Simulation summary

[DFT-PBEsol] Ga₂BPAs₂ (#44), +3% biaxial strain parallel to (001), zero out-of-plane strain (remark: doubtful: the gap is so narrow that the bands may be inverted): mean electron mass = 0.29 electron masses
[PET-MAD-S 1.6 (machine-learned potential)] ordered In₀.₄Al₀.₆As₀.₈Sb₀.₂ (#119): bulk modulus = 60 GPa
[DFT-PBEsol] Ag4C4N4Te3S (Pm), +1.5% biaxial strain in the (001) plane: lattice constant a = 7.534 Å, lattice constant b = 4.549 Å, lattice constant c = 11.55 Å, density = 3.991 g/cm³, mean distance to the nearest neighbour = 1.613 Å, shortest distance from Ag to its first shell of neighbours = 2.149 Å
[HSE06+D3] carbon dioxide (CO₂) (#166): onset of strong absorption (10 per μm) = 10.04 eV, reflectance at 589 nm = 3.193 %, refractive index at 589 nm = 1.435, extinction coefficient at 589 nm = 0.000, refractive index at 193 nm = 1.549, extinction coefficient at 193 nm = 0.000 [lab value: CO2 (solid, Pa-3): refractive index = 1.41 (at 589 nm)]
[AM05] Ti₄Pd₃Pt intermetallic (#42) (remark: doubtful: it includes the strain energy of another functional's geometry): energy of formation = -0.7 eV per atom
[DFT-HSE06] ordered Ba₀.₂Ca₀.₈Te₀.₆Se₀.₄ (#8), under biaxial strain of -1.2% in the (010) plane (remark: doubtful): mean electron mass = 0.37 electron masses
[DFT-r2SCAN] PbCdSTe (R3m), +1.5% biaxial strain in the (0001) plane: volume = 28 Å³ per atom
[DFT-r2SCAN] MgCo2BiO6 (R3), at 16 GPa: change in volume = -7.189 %
[vdW-DF3-opt2] Rb₂SrCdBi₂ intermetallic (#115): volume = 40 Å³ per atom
[DFT (LDA)] PtCuAl₂ intermetallic (#67) (remark: doubtful: it includes the strain energy of another functional's geometry): energy of formation = -0.6 eV per atom
[DFT-r2SCAN] chromium titanium tantalum carbide Cr₂TiTa₂C₅ (#160) (remark: doubtful): energy of formation = -0.5 eV per atom
[DFT-r2SCAN] Pt₃HgIn₂ intermetallic (#123): density of states within about 0.2 eV of the Fermi level = 0.408 states/eV per atom
[DFT-PBEsol] RaCaScNbO6 (F-43m) (remark: doubtful): mean electron mass = 0.62 electron masses
[DFT-PBEsol] cubic Heusler Mn₃Ga, +3% biaxial strain parallel to (111), zero out-of-plane strain: energy relative to the unstrained cell = 23.53 meV/atom, mean in-plane stress, positive in tension = 10.66 GPa
[MS0] Sc5MnPd4 (P4/mmm), spins ferromagnetic: net moment = 0.2 μB per atom
[DFT-HSE06] CuZnHgBTe4 (I-4): density = 6.702 g/cm³, mean distance to the nearest neighbour = 2.440 Å, lattice constant a = 6.055 Å, lattice constant c = 11.50 Å, mean distance from the Te site to its first shell of neighbours = 2.287 Å